Calculations on substitutional Mg on the Pd site at the 1/2⟨110⟩ edge dislocation in Pd (space group Fm-3m, no. 225) (dislocation with b = 1/2⟨110⟩ lying along ⟨112⟩ in the (111) slip plane, defect–image distance 9.5 Å along the line) with GGA-PBEsol (remark: the same calculation in r2SCAN missed its lab check) yield a dislocation binding energy Eb (Eb > 0 means attraction) of 0.13 eV. With LDA, we obtain for charge-compensated Al-doped tetragonal ZrO2 (P42/nmc) with Al on 6.25% of cation sites and vacancies on 1.56% of O sites (Zr30Al2O63 SQS supercell, one configuration, matched to the polar phase's (111) plane at -1% biaxial strain, own lowest-energy orientation) (remark: the same calculation in r2SCAN+rVV10 missed its lab check; the polar phase is strongly distorted) an energy difference from the polar Pca2_1 film, E − E_film(Pca2_1) of -21.0 meV per formula unit. With RPBE, we obtain for atomic F adsorbed on TiN(111), with a full layer of NH in the places of the next N (at an adsorbate coverage of 1.08 per square nanometre) (remark: an idealized termination; a bond of the surface opens) a closest bonding distance of adsorbate F to surface Ti of 1.81 Å. Calculations on an ordered monolayer of the thiol C12H10S (R-SH → RS* + H*, R = biphenyl-4-yl, H* on a surface anion) on (-111) face of bare monoclinic ZrO2 (molecular coverage 4.51 nm⁻², 2 per periodic cell) with r2SCAN+rVV10 on rev-vdW-DF2 geometries (remark: not checked against measurements; protons moved, so the layer isn't quite the equation's product) yield a reaction energy per molecule relative to the uncoated surface and gas-phase molecules (negative = favorable) of -1.77 eV. Calculations on an O atom (bonded to 4 Zn; 3.73 Å from the defect) at an O vacancy holding one H (charge +1; as H on metal; the missing O was bonded to 2 In and 2 Zn; nearest metals In at 2.1 Å, Zn at 2.2 Å, In at 2.5 Å, Zn at 2.7 Å and Zn at 2.7 Å) in amorphous In-Zn oxide (In:Zn = 1:3) with LAK on r2SCAN geometries (remark: such values missed their lab check; a learned potential made the glass; the sign means little, as η is near 1) yield a ¹⁷O quadrupole coupling C_Q (eQV_zz/h) of 2.77 MHz. Calculations on an isolated Cd⁰–Ba⁰ atom pair (lowest state found, E(AB) − E(A) − E(B)) with scalar-relativistic PBE0 (remark: not checked against measurements) yield an energy relative to the separated atoms at R = 1.4 Å of 57.56 eV, an energy relative to the separated atoms at R = 1.5 Å of 40.16 eV, an energy relative to the separated atoms at R = 1.6 Å of 28.37 eV, an energy relative to the separated atoms at R = 1.8 Å of 14.64 eV, an energy relative to the separated atoms at R = 2 Å of 7.871 eV and an energy relative to the separated atoms at R = 2.2 Å of 4.396 eV. With PBE0-D3(BJ)//ωB97X-D3(BJ), we obtain for the reaction PH2(NH2)(g) + e⁻ → PH2(g) + NH2⁻(g) (remark: not checked against measurements) a thermochemical reaction threshold ΔE(0 K) of 2.59 eV. Calculations on *MoO2Br2 + *Zn → *MoO2Br + *ZnBr on Mo(110) with RPBE//rev-vdW-DF2 (remark: only an estimate, as no saddle converged) yield an activation energy Ea (reference: reactants adsorbed separately) of 1.22 eV. Calculations on CaTiO3 in its perovskite form (cell and ions fully relaxed at 0 GPa, Pnma) with HSE06 on r2SCAN+rVV10 geometries (remark: not checked against measurements) yield a computed band gap of 4.0 eV. Calculations on N2* on Ru(0001) at an EtCp precoverage of 1.9 nm⁻² (supercell area of 1.59 nm²) with rev-vdW-DF2 yield a shortest interfacial N–Ru bond, adsorbate N to surface Ru of 1.93 Å and an adsorbate N–N bond length of 1.13 Å. With scalar-relativistic r2SCAN, we obtain for an isolated Al⁰–Sr⁰ atom pair (best candidate found for the electronic ground state) a ΔE from the lowest to the next-lowest electronic configuration found at R = 0.2 Å of 0.67 eV, a ΔE from the lowest to the next-lowest electronic configuration found at R = 0.25 Å of 0.11 eV, a ΔE from the lowest to the next-lowest electronic configuration found at R = 0.3 Å of 0.77 eV, a ΔE from the lowest to the next-lowest electronic configuration found at R = 0.35 Å of 0.15 eV, a ΔE from the lowest to the next-lowest electronic configuration found at R = 0.4 Å of 0.66 eV and a ΔE from the lowest to the next-lowest electronic configuration found at R = 0.5 Å of 0.81 eV. With r²SCAN, we obtain for a carbon–boron defect pair (C_O–B_Si) in quartz (SiO2) (space group P3_221, no. 154) (net charge +1 e) a Bader partial charge q on one oxygen atom lying 3.2 Å from the defect center of -1.61 e, a Bader partial charge q on one silicon atom lying 3.2 Å from the defect center of 3.23 e, a Bader partial charge q on one silicon atom lying 3.4 Å from the defect center of 3.21 e, a mean Bader charge on 2 O atoms at 3.5 Å from the defect centre of -1.62 e, a Bader partial charge q on one silicon atom lying 3.7 Å from the defect center of 3.23 e and a Bader partial charge q on one oxygen atom lying 3.9 Å from the defect center of -1.61 e. Calculations on interstitial oxygen (O_i) in O1 Zn1 (most stable geometry for each charge state) with DD-r2SCAN (remark: not checked against measurements) yield a relaxation volume (charge state +1, electron reservoir at the VBM) of 13.9 Å^3, a trace of the relaxation volume tensor for q = +1, EF at the CBM of 16.3 Å^3, a biaxial strain coefficient of the formation energy ((001) plane, tensile strain positive) in charge state +1, Fermi energy at the valence-band maximum of -159 meV/%, a strain derivative of the defect formation energy for uniaxial stress along [100] (tensile strain positive), charge state +1, EF at the VBM, minimum over defect orientations of -65 meV/% and a maximum strain derivative of the defect formation energy over orientations, uniaxial tension along [100], charge state +1, Fermi level at the VBM of -27 meV/%. Calculations on a surface O atom (bonded to H and Si, and to Mo of the adsorbate; donating an H bond to O; level with the adsorbate-free surface's top heavy atom) beside intact adsorbed MoO2Cl2 on OH/H-terminated Si(100)-(2×1) (one of each per dimer, all OH on the same side of the dimer row) (surface concentration Γ = 0.85 nm⁻²) with PBEsol ΔSCF on r2SCAN+rVV10 geometries (remark: its lab check passed, but had no case like this; at best metastable, as a reacted form is lower) yield an O 1s core ionization energy (relative to the vacuum level of the surface with no adsorbate, calibrated using one experimental peak) of 537.21 eV. Calculations on phosphorus substituting for nitrogen (P_N) in beta-Si3N4 (charge +1, spin 1/2, on the N site with 3 Si at a mean 1.73 Å, about C3h symmetry, nucleus: N with 3 Si at 1.71 to 1.74 Å, 2.99 Å from the atom with the most spin, mean of 6 alike) with r2SCAN on HSE06 geometries (remark: this charge is never the stable one) yield a ¹⁴N NQCC of -2.07 MHz and a spin density integrated over the atom's Voronoi cell of 0.012 electrons. With LDA, we obtain for the alpha-PbO2-type polymorph of TiO2 with 1 scandium and 1 tantalum co-substituted for titanium in every 16 formula units (stress-free, lowest-energy arrangement identified) (remark: the same calculation in r2SCAN+rVV10 missed its lab check; these methods wrongly put other TiO2 phases below rutile; the α-PbO2-type cell's phonons weren't tested) an energy with the rutile phase taken as zero of -32.0 meV per formula unit.